DFT results

Calculations on AuScSi (P-62m, #189) with DFT (r2SCAN) yield a calculated E<sub>g</sub> (with SOC) of 0.00 eV.

With DFT (r2SCAN), we obtain for GePdPt<sub>14</sub> (Cmmm, #65) a calculated E<sub>g</sub> (with SOC) of 0.00 eV.

Calculations on SrLaPt (Pmmn) with r2SCAN+rVV10 yield a calculated E<sub>g</sub> (with SOC) of 0.00 eV.

With DFT (r2SCAN), we obtain for Hf<sub>2</sub>Sc<sub>2</sub>Zr<sub>5</sub> (C2/m, #12) a calculated E<sub>g</sub> (with SOC) of 0.00 eV.

With DFT (r2SCAN), we obtain for Au2AgGa (P21/c) a calculated E<sub>g</sub> (with SOC) of 0.00 eV.

Calculations on CaInN (P4/nmm, #129) with hybrid DFT (HSE06) yield a calculated E<sub>g</sub> (with SOC) of 0.00 eV.

Calculations on ZrAuAl2 (P4/mmm) with DFT (r2SCAN) yield a calculated E<sub>g</sub> (with SOC) of 0.00 eV.

With DFT (r2SCAN), we obtain for La5Co2Au2 (P-1) a calculated E<sub>g</sub> (with SOC) of 0.00 eV.

Calculations on InPt<sub>9</sub>Sn<sub>2</sub> (P4/mmm, #123) with DFT (r2SCAN) yield a calculated E<sub>g</sub> (with SOC) of 0.00 eV.

Calculations on Sr3Ca4Sn3N2 (Cmmm) with hybrid DFT (HSE06) yield a calculated E<sub>g</sub> (with SOC) of 0.00 eV.

With DFT (r2SCAN), we obtain for Ba2PaO4 (Pbam) a calculated E<sub>g</sub> (with SOC) of 0.00 eV.

With DFT (r2SCAN), we obtain for Sn<sub>2</sub>Sr<sub>3</sub> (P4/mbm, #127) a calculated E<sub>g</sub> (with SOC) of 0.00 eV.

Calculations on Nb4AuGaC2 (P-6m2) with DFT (r2SCAN) yield a calculated E<sub>g</sub> (with SOC) of 0.00 eV.

Calculations on CdLi<sub>2</sub>Sb (Fm-3m, #225) with DFT (r2SCAN) yield a calculated E<sub>g</sub> (with SOC) of 0.00 eV.

Calculations on Cr<sub>2</sub>PPt<sub>8</sub> (P4/mmm, #123) with DFT (r2SCAN) yield a calculated E<sub>g</sub> (with SOC) of 0.00 eV.

Calculations on Hf2Ta5Fe6 (R-3m) with DFT (r2SCAN) yield a calculated E<sub>g</sub> (with SOC) of 0.00 eV.

Calculations on MnPaRbS<sub>3</sub> (Cmcm, #63) with r2SCAN+rVV10 yield a calculated E<sub>g</sub> (with SOC) of 0.00 eV.

Calculations on IrNbZn (Cmcm, #63) with DFT (r2SCAN) yield a calculated E<sub>g</sub> (with SOC) of 0.00 eV.

Calculations on BiSb<sub>2</sub>Te<sub>3</sub> (P-3m1, #164) with hybrid DFT (HSE06) yield a calculated E<sub>g</sub> (with SOC) of 0.00 eV.

With r2SCAN+rVV10, we obtain for Ca2PdBi2 (C2/m) a calculated E<sub>g</sub> (with SOC) of 0.00 eV.

With hybrid DFT (HSE06), we obtain for CS<sub>2</sub>Te<sub>3</sub>Y<sub>6</sub> (C2/m, #12) a calculated E<sub>g</sub> (with SOC) of 0.00 eV.

Calculations on Sc3TiSn2C2 (P3m1) with DFT (r2SCAN) yield a calculated E<sub>g</sub> (with SOC) of 0.00 eV.

Calculations on AlAuTe (C2/m, #12) with hybrid DFT (HSE06) yield a calculated E<sub>g</sub> (with SOC) of 0.00 eV.

Calculations on Se<sub>4</sub>Ta<sub>3</sub>Te<sub>2</sub> (P3m1, #156) with r2SCAN+rVV10 yield a calculated E<sub>g</sub> (with SOC) of 0.00 eV.

Calculations on Sn4TeSe2S (P2/m) with hybrid DFT (HSE06) yield a calculated E<sub>g</sub> (with SOC) of 0.00 eV.

With hybrid DFT (HSE06), we obtain for GeMgRa (P4/nmm, #129) a calculated E<sub>g</sub> (with SOC) of 0.00 eV.

Calculations on MoS<sub>3</sub>TeW (P3m1, #156) with hybrid DFT (HSE06) yield a calculated E<sub>g</sub> (with SOC) of 0.00 eV.

Calculations on Fe<sub>5</sub>V<sub>4</sub>W (P4/mmm, #123) with DFT (r2SCAN) yield a calculated E<sub>g</sub> (with SOC) of 0.00 eV.

Calculations on Ba4RhRe2O12 (R3m) with DFT (r2SCAN) yield a calculated E<sub>g</sub> (with SOC) of 0.00 eV.

With DFT (r2SCAN), we obtain for BiInRh (F-43m, #216) a calculated E<sub>g</sub> (with SOC) of 0.00 eV.

With hybrid DFT (HSE06), we obtain for AsCoHf (Pnma, #62) a calculated E<sub>g</sub> (with SOC) of 0.00 eV.

Calculations on PdIr3Se8 (C2/m) with r2SCAN+rVV10 yield a calculated E<sub>g</sub> (with SOC) of 0.00 eV.